reaction Ru(CH2CHCH2)2(cod)(g) + 3/2 (CH3)3CNH2(g) → Ru(s) + 37/6 CH3CHCH2(g) + 3/2 HCN(g), cod: 1,5-cyclooctadiene by RPBE//rev-vdW-DF2 (remark: this method missed its lab check, putting depositions too far uphill) -> electronic reaction energy 1.42 eV, reaction free energy with each gas at 1 bar (200 °C) -4.04 eV, reaction free energy with each gas at 1 bar (300 °C) -5.07 eV, reaction free energy with each gas at 1 bar (400 °C) -6.09 eV